First-principles data

Compound, Space group, Case, Functional, Surface energy [J m⁻²]
NaH3Se2O6, P21/c, (101) surface, r2SCAN+rVV10, 0.27
orthorhombic BaAu₃Cd₂, Cmcm, (221) slab, DFT (r2SCAN), 0.69